First-principles data

VWSe3Te [P3m1, No. 156]
functional: PBEsol+SOC
DOS near E_F (about ±0.2 eV): 0.288 states/eV per atom
largest local spin magnetic moment μ_spin: 0.774 μ_B
max. abs. orbital moment on a single atom: 0.010 μ_B

RbScIn2I6 [R3]
functional: r²SCAN
D_calc: 4.033 g/cm^3
nearest-neighbor distance averaged over all atoms: 3.078 Å
a-axis lattice constant: 8.518 Å
length of lattice vector c: 22.04 Å
average of the 6 shortest interatomic distances from the Sc site: 2.912 Å

Zr2TaC2N [I4/mmm, No. 139]
functional: r²SCAN
E_form: -1.13 eV atom⁻¹

hexagonal CdS
functional: r²SCAN
frequency of the lowest Γ-point optical mode (negative values denote imaginary frequencies): 42.00 1/cm
directionally averaged lattice thermal conductivity κ_L at 300 K: 14.71 W/m-K
lattice thermal conductivity perpendicular to the c axis at 300 K: 14.43 W/m-K
c-axis component of the lattice thermal conductivity tensor at 300 K: 15.27 W/m-K
average lattice thermal conductivity of the isotopically pure crystal at 300 K: 15.49 W/m-K
experiment: thermal conductivity = 15.9 W/(m K) (287 K), thermal conductivity = 14 W/(m K) (greenockite, in the basal plane), thermal conductivity = 16 W/(m K) (greenockite, along c)

Pd9CdIn2 [P-3m1, No. 164]
functional: HSE12
volume per atom: 16.0 A^3/atom

AuCuZn4 [C2/m, No. 12]
functional: r²SCAN
electron-phonon resistivity at 300 K: 6.1 μΩ-cm

MoPt2-type VPt2 [Immm, No. 71]
functional: PET-OMat-S (machine-learned potential)
remark: without LO-TO splitting
highest phonon wavenumber at q = 0 (without LO–TO splitting): 220 1/cm

Hg2Zn2Se3Te [Cm, No. 8], +2.4% biaxial strain in the (001) plane
functional: Stillinger-Weber (force field)
remark: without LO-TO splitting
highest phonon wavenumber at q = 0 (without LO–TO splitting): 298 1/cm

Ag4Pd4Ge [I4/mmm, No. 139]
functional: GGA-PBEsol
incompressibility: 153 GPa

Bi2Se2IBr [Pm, No. 6], +2.4% uniaxial strain along [001], other dimensions held
functional: LDA
strain energy per atom: 2.497 meV per atom
uniaxial normal stress (compression negative): 1.090 GPa

InSiCN [P3m1, No. 156]
functional: r²SCAN
D_calc: 5.559 g/cm^3
nearest-neighbor distance averaged over all atoms: 1.895 Å
a-axis lattice constant: 3.256 Å
length of lattice vector c: 5.494 Å
average of the 4 shortest interatomic distances from the In site: 2.144 Å

Ba4Pt [P2/m, No. 10]
functional: HISS
volume per atom: 56.0 A^3/atom

Be2C3 [Pnnm, No. 58], +1.2% uniaxial strain along [010]
functional: r²SCAN
a-axis lattice constant: 4.740 Å
lattice parameter b: 5.543 Å
length of lattice vector c: 3.139 Å
D_calc: 2.177 g/cm^3
nearest-neighbor distance averaged over all atoms: 1.510 Å
minimum distance from Be to its nearest neighbors: 1.815 Å

InGa3Al4Sb8 [R3m]
functional: GGA-PBEsol
C44: 24.90 GPa
Poisson's ratio (Hill): 0.267
Vickers hardness H_V from an empirical formula: 4.280 GPa
polycrystalline longitudinal elastic wave velocity v_l: 4.249 km/s
transverse wave speed c_T in a polycrystalline solid: 2.397 km/s
θ_D from the mean sound velocity: 256.7 K

PdCuS2 [Pmna]
functional: PET-OMAD-S (machine-learned potential)
volume per atom: 17.8 A^3/atom

GaAlB2Sb4 [Cm, No. 8]
functional: r²SCAN
E_form: 0.16 eV atom⁻¹